{"compound": "MoN", "space_group": "Pnma", "system": "dissolved Sn, Δμi ≤ 0 and vacancy E_f ≥ 0 as the only bounds on the rich limits, no limits from other compounds", "method": "optB86b-vdW on r2SCAN geometries", "remark": "the same calculation in r2SCAN missed its lab check; the perfect host can distort, which makes this less sure; this route is in doubt", "equilibrium Ea for Mo-vacancy-assisted diffusion from the ground-state site, Mo-rich [eV]": 3.09, "equilibrium Ea for Mo-vacancy-assisted diffusion from the ground-state site, N-rich [eV]": 2.01}
{"compound": "MoP", "space_group": "P-6m2", "system": "dissolved Pd, rich limits set by the pure elements or spontaneous vacancies, ignoring other compounds", "method": "PBEsol on r2SCAN geometries", "remark": "the same calculation in r2SCAN missed its lab check; this route is in doubt", "equilibrium Ea for Mo-vacancy-assisted diffusion from the ground-state site, Mo-rich [eV]": 6.29, "equilibrium Ea for Mo-vacancy-assisted diffusion from the ground-state site, P-rich [eV]": 4.75}
{"compound": "Mo3Si", "space_group": "Pm-3n", "system": "dissolved Mn, Δμi ≤ 0 and vacancy E_f ≥ 0 as the only bounds on the rich limits, no limits from other compounds", "method": "DFT-r2SCAN", "remark": "this method missed its lab check; this route is in doubt", "equilibrium Ea for Mo-vacancy-assisted diffusion from the ground-state site, Mo-rich [eV]": 5.28, "equilibrium Ea for Mo-vacancy-assisted diffusion from the ground-state site, Si-rich [eV]": 4.33}
{"compound": "Mo3Al", "space_group": "Pm-3n", "system": "dissolved Zr, Δμi ≤ 0 and vacancy E_f ≥ 0 as the only bounds on the rich limits, no limits from other compounds", "method": "DFT-r2SCAN", "remark": "this method missed its lab check; this route is in doubt", "equilibrium Ea for Mo-vacancy-assisted diffusion from the ground-state site, Mo-rich [eV]": 6.70, "equilibrium Ea for Mo-vacancy-assisted diffusion from the ground-state site, Al-rich [eV]": 6.36}
{"compound": "Mo2C", "space_group": "Pbcn", "system": "dissolved Mg, Δμi ≤ 0 and vacancy E_f ≥ 0 as the only bounds on the rich limits, no limits from other compounds", "method": "optB86b-vdW on r2SCAN geometries", "remark": "the same calculation in r2SCAN missed its lab check", "equilibrium Ea for Mo-vacancy-assisted diffusion from the ground-state site, Mo-rich [eV]": 5.37, "equilibrium Ea for Mo-vacancy-assisted diffusion from the ground-state site, C-rich [eV]": 5.09}